{"compound": "amorphous InGaZnO₄ with a surface OH density of 6.9 nm⁻²", "system": "band of the Ga-O stretch of OH bonded to Ga (the higher in wavenumber of 2 such; one mode per cell) at the reacting site before the step O-H* + O-ZnEt* → (O)2Zn* + C2H6 (earlier: ZnEt2 binds at O-H and loses Et as C2H6), 1.2 nm² cell", "method": "DFT-PBEsol", "remark": "not checked against measurements; one small patch, and a learned potential made the glass; rough, from few k-points", "infrared intensity (per cell, summed over both in-plane directions) [km/mol]": 62}
{"compound": "antiparallel bilayer made of CdCl₂ lying on ZrSe₂, stacked midway between the AbC AcB and AbC BaC configurations", "system": "sites lettered from the bottom, anions in capitals, strained to a common lattice", "method": "rev-vdW-DF2", "remark": "not checked against measurements", "electrostatic potential step (vacuum above minus below) [mV]": 58.4}
{"compound": "gallium zinc oxide (amorphous, 5 Ga per 1 Zn)", "system": "O atom (bonded to 3 Ga; 2.80 Å from the defect) at interstitial H (charge -1; as H on metal; nearest metals Ga at 1.6 Å, Zn at 1.9 Å, Ga at 3.0 Å, Ga at 3.2 Å and Ga at 3.2 Å)", "method": "HSE06 on r2SCAN geometries", "remark": "such values missed their lab check; a learned potential made the glass; usually not the lowest form at this charge", "quadrupole coupling C_Q of ¹⁷O [MHz]": 5.80}
{"compound": "intermetallic NiAl", "space_group": "No. 221", "system": "Cd diffusing by the vacancy mechanism, on Al's site, paired with a vacancy of Al, rich limits set by the pure elements or spontaneous vacancies, ignoring other compounds", "method": "RPBE on r2SCAN geometries", "remark": "the same calculation in r2SCAN missed its lab check; an upper bound; diffusion in real samples may be far faster", "activation energy of diffusion with equilibrium vacancies (Ni-rich) [eV]": 2.43, "activation energy of diffusion with equilibrium vacancies (Al-rich) [eV]": 3.47}
{"compound": "vacant O site in amorphous In–Ga–Sn oxide (In:Ga:Sn = 4:1:1)", "system": "Fermi level at the conduction band minimum, against ½O2", "method": "HSE06 (relaxed in HSE06)", "remark": "a learned potential made the glass; not checked against measurements; some of its traps are shallow in r2SCAN, and may ionise in a larger cell", "standard deviation over sites of the formation energy (charge 0) [eV]": 0.46}
{"compound": "clean (110) surface of tantalum", "system": "Cl atom (bonded to 3 Ta of the surface) of the adsorbed product of the step WCl5 → WCl4* + Cl*, coverage 0.81 per nm²", "method": "PBEsol ΔSCF on r2SCAN+rVV10 geometries", "remark": "its lab check passed, but had no case like this; the product may have lower forms", "core-level Cl 2p3/2 binding energy (from the Fermi level, calibrated to one measured line) [eV]": 199.85}
{"compound": "β-Si₃N₄(0001) with surface densities of 6.0 nm⁻² for NH₂ and 6.0 nm⁻² for NH", "system": "band of the twist of NH2 bonded to Hf and Si (the lower in wavenumber of 2 such; one mode per cell) at the reacting site after the step N-HfCl(NH2)2* + NH3 → N-Hf(NH2)3* + HCl (earlier: HfCl4 binds at N-H and loses Cl as HCl, then NH3 replaces the grafted group's Cl with NH2, releasing HCl (twice)), 1.5 nm² cell", "method": "r2SCAN+rVV10", "remark": "such values missed their lab check in r2SCAN+rVV10; the product may have lower forms", "harmonic wavenumber [cm-1]": 904}
{"compound": "amorphous-phase ZrF₄", "system": "reaction Zr* + F* + Zn(C2H5)2(g) → Zr(C2H5)* + ZnF(C2H5)(g) at a top Zr atom (originally bonded to 6 F), 1.39 nm² cell", "method": "r2SCAN+rVV10", "remark": "not checked against measurements; one site of one small amorphous model", "reaction energy of the ligand's uptake [eV]": 1.01}
{"compound": "Ga₂O₃ (amorphous)", "system": "Ga atom (bonded to 4 O; 3.31 Å from the defect) at an O vacancy holding one H (charge +1; as H on metal; the missing O was bonded to 3 Ga; nearest metals Ga at 1.7 Å, Ga at 2.1 Å, Ga at 2.3 Å, Ga at 3.3 Å and Ga at 3.3 Å)", "method": "DFT-r2SCAN", "remark": "not checked against measurements; a learned potential made the glass; without the cell's charged background, about 0.2 eV higher per unit of positive charge; with the core hole its sign may differ", "initial-state Ga 1s binding-energy shift (relative to its element's mean in the defect-free film) [eV]": -0.03, "initial-state Ga 1s binding-energy shift (relative to the same atom without the defect) [eV]": 0.21}
{"compound": "In2O3 (Ia-3) with Re on 3.12% of the In sites (9.5×10²⁰ cm⁻³)", "system": "periodic array of neutral dopants, site beside 6 O, at the undoped r2SCAN lattice, site symmetry -3, no spin-orbit coupling", "method": "TASK on r2SCAN geometries", "remark": "not checked against measurements", "mean energy of the minority-spin Re d level in the conduction band (above the valence band edge) [eV]": 4.77, "bottom of the minority-spin Re d level in the conduction band (above the valence band edge) [eV]": 4.61, "top of the minority-spin Re d level in the conduction band (above the valence band edge) [eV]": 5.00, "filling of the minority-spin Re d level in the conduction band [%]": 0.0, "share on Re of the minority-spin Re d level in the conduction band [%]": 62}
{"compound": "non-crystalline In–Ga–Zn oxide with [In]:[Ga]:[Zn] = 3:2:1", "system": "O atom (neighbours Ga at 1.88 Å (which has 3 O), Zn at 1.93 Å (4 O), In at 2.14 Å (6 O); 2.49 Å from the defect) at an O vacancy holding one H (charge -1; as H on metal; the missing O was bonded to 2 In and 2 Ga; nearest metals Ga at 1.6 Å, In at 2.1 Å, Ga at 2.2 Å, In at 2.8 Å and Zn at 3.4 Å)", "method": "LAK on r2SCAN geometries", "remark": "such values missed their lab check; a learned potential made the glass; it may ionize in a larger cell; metals trap two of the electrons, and in HSE06 such forms are almost never as stable as charge +1", "quadrupole coupling C_Q of ¹⁷O [MHz]": 3.87, "field-gradient asymmetry η": 0.38}
{"compound": "the gas-phase dissociative ionization e⁻ + ScCl2(OtBu) → ScCl(OtBu) + Cl⁺ + 2 e⁻", "method": "ωB97M-V//ωB97X-D3(BJ)", "remark": "not checked against measurements", "thermochemical threshold energy at 0 K [eV]": 18.23}
{"compound": "bare NiSi(010), in the setting Pnma, whose b is the shortest axis", "system": "C atom (bonded to H, N and C, and to Si of the surface) of intact adsorbed pyrrole, coverage 0.89 per nm²", "method": "r2SCAN on r2SCAN+rVV10 geometries", "remark": "the thin slab distorts; the surface is metastable, as it has a lower form", "Bader charge of C (ground state) [e]": -0.37, "Bader charge of C (with the core hole, counting its charge) [e]": -0.93, "adsorbate's gain of Bader electrons with the core hole (which overstates the charge transfer)": 0.60}
{"compound": "gallium nitride GaN", "system": "defect pair of Ga-site Cd and N-site O (Cd_Ga–O_N), charge 0, atom: N with 3 Ga at 1.89 to 1.90 Å and 1 Cd at 2.16 Å, 2.2 Å from the defect", "method": "DFT-r2SCAN", "Bader charge of N (ground state) [e]": -1.58, "change in the Bader charge of N (from the perfect crystal) [e]": 0.03}
{"compound": "hafnon (HfSiO₄)", "system": "defect pair of Si-site P and Hf-site Y (P_Si–Y_Hf), in its lowest form at each charge", "method": "DFT-HSE06", "remark": "the supercell may bias an open shell's anisotropy; not checked against measurements", "transition level above the valence band top at a hydrostatic volume change of -1.5% (+1/0) [eV]": 0.020, "transition level above the valence band top at a hydrostatic volume change of +1.5% (+1/0) [eV]": 0.055, "transition level above the valence band top at +2% biaxial strain in the (001) plane (+1/0) [eV]": 0.103, "transition level above the valence band top at -1% strain under uniaxial stress along [100] in the most favourable orientation (+1/0) [eV]": 0.029, "transition level above the valence band top at +1% strain under uniaxial stress along [100] in the most favourable orientation (+1/0) [eV]": 0.069}
{"compound": "reaction Ti(N(CH3)2)2Cl2* + H* → Ti(N(CH3)2)2Cl* + HCl* on Si/Ti-terminated C54-TiSi2(131) (axes a < b < c)", "method": "rev-vdW-DF2", "remark": "this method missed its lab check; a reactant or product has no intact minimum", "activation barrier from the separately adsorbed reactants [eV]": 1.57}